Computed values

DFT-r2SCAN gives Sn-site Pb in tetragonal Pd₉Sn₂Bi in P4/mmm (site fraction 1/4) a lattice parameter along the a axis of 4.052 Å, a cell parameter along the c axis of 12.10 Å, an average bond length at the dopant site (12 nearest neighbors) of 2.868 Å and a ΔV_atom/V_atom of 0.883 %.
Experimentally, V3Ni (Pm-3n) has a = 4.71 Å (A15). DFT-r2SCAN predicts that A15 V₃Ni has a lattice parameter along the a axis of 4.635 Å.
DFT-r2SCAN gives Cu-site Mg in monoclinic Ba₂ThCu₂S₅ in C2/m (site fraction 1/6) a lattice parameter along the a axis of 13.71 Å, a unit-cell parameter b of 4.124 Å, a cell parameter along the c axis of 9.510 Å, an average bond length at the dopant site (4 nearest neighbors) of 2.420 Å and a ΔV_atom/V_atom of 0.735 %.
DFT-PBEsol predicts that orthorhombic CaAgBi in Cmc2₁ has a lattice parameter along the a axis of 4.809 Å, a unit-cell parameter b of 8.317 Å, a cell parameter along the c axis of 7.691 Å, a crystal density of 7.707 g/cm^3, a mean distance to the closest neighbouring atom of 2.957 Å and an average bond length from Ca to its 14 closest atoms of 3.457 Å.
DFT-r2SCAN predicts that monoclinic Mg₅In in C2 has a lattice parameter along the a axis of 3.241 Å, a unit-cell parameter b of 16.32 Å and a cell parameter along the c axis of 5.123 Å.
r²SCAN+rVV10 predicts that rhombohedral SnGeBi₂Te₅ in R3m has a lattice parameter along the a axis of 4.324 Å and a cell parameter along the c axis of 54.95 Å.
DFT-HSE06 predicts that O-site N (site 3 of 6) in monoclinic CsAuI₄O₁₂ in C2 (with 2.78% nitrogen) has a lattice parameter along the a axis of 14.08 Å, a unit-cell parameter b of 5.975 Å, a cell parameter along the c axis of 8.432 Å, an average bond length at the dopant site (2 nearest neighbors) of 1.987 Å and a ΔV_atom/V_atom of 0.663 %.
DFT-r2SCAN gives hexagonal Al₃PAs₂ in P6₃mc a lattice parameter along the a axis of 3.959 Å and a cell parameter along the c axis of 19.53 Å.
DFT-r2SCAN gives Sb-site Se (site 1 of 2) in triclinic ordered InP₀.₇₅Sb₀.₂₅ in P1 (site fraction 1/4) a lattice parameter along the a axis of 4.270 Å, a unit-cell parameter b of 7.462 Å, a cell parameter along the c axis of 14.61 Å, an average bond length at the dopant site (4 nearest neighbors) of 2.735 Å and a ΔV_atom/V_atom of -0.382 %.
DFT-r2SCAN predicts that monoclinic InGa₄AlSb₆ in Cm has a lattice parameter along the a axis of 7.576 Å, a unit-cell parameter b of 13.12 Å and a cell parameter along the c axis of 7.216 Å.
DFT-r2SCAN predicts that Ru-site Au in orthorhombic La₃Ru in Pnma (site fraction 1/8) has a lattice parameter along the a axis of 7.340 Å, a unit-cell parameter b of 10.06 Å, a cell parameter along the c axis of 6.802 Å, an average bond length at the dopant site (6 nearest neighbors) of 3.117 Å and a ΔV_atom/V_atom of 0.739 %.
DFT-r2SCAN gives Ga-site Ge in hexagonal Hf₄AuGaN₂ in P6̄m2 (site fraction 1/4) a lattice parameter along the a axis of 3.232 Å, a cell parameter along the c axis of 13.78 Å, an average bond length at the dopant site (12 nearest neighbors) of 3.043 Å and a ΔV_atom/V_atom of -0.279 %.
DFT-r2SCAN gives Pd substituting for Ag in La3Rh2Ag2Ge4 in Immm (1 in 6) a lattice parameter along the a axis of 4.207 Å, a unit-cell parameter b of 4.357 Å, a cell parameter along the c axis of 25.72 Å, an average bond length at the dopant site (3 nearest neighbors) of 2.509 Å and a ΔV_atom/V_atom of -0.598 %.
DFT-r2SCAN predicts that In-site Tl in trigonal InSnVBr₆ in P312 (site fraction 1/6) has a lattice parameter along the a axis of 7.110 Å, a cell parameter along the c axis of 6.980 Å, an average bond length at the dopant site (6 nearest neighbors) of 3.289 Å and a ΔV_atom/V_atom of 0.381 %.
DFT-r2SCAN gives Cu-site Ag in chalcopyrite copper indium telluride (site fraction 1/8) a lattice parameter along the a axis of 6.266 Å, a cell parameter along the c axis of 12.54 Å, an average bond length at the dopant site (4 nearest neighbors) of 2.762 Å and a ΔV_atom/V_atom of 1.482 %.
DFT-r2SCAN gives Hf-site W in rhombohedral ordered Hf₀.₂Ti₀.₈C in R3̄m (site fraction 1/4) a lattice parameter along the a axis of 3.101 Å, a cell parameter along the c axis of 37.80 Å, an average bond length at the dopant site (6 nearest neighbors) of 2.183 Å and a ΔV_atom/V_atom of -1.207 %.